Computed values

Q: What does HSE06+D3 give for orthorhombic As1 In1 S3 (No. 36)?
A: The energy of formation is -0.41 eV/atom.

Task: estimate the r2SCAN result for cubic Ga2 H1 Ti6 (No. 225).
Answer: energy of formation -0.41 eV/atom

Q: What does HSE06+D3 give for Ga2Se3 (R-3m)?
A: The energy of formation is -0.56 eV/atom.
In experiments on Ga2Se3 (phase not stated), the formation enthalpy is -406 kJ/mol, or -0.841 eV/atom (298 K, emf cell).

Task: estimate the r2SCAN result for rhombohedral Os1 Sc5 Zn4 (No. 166).
Answer: energy of formation -0.46 eV/atom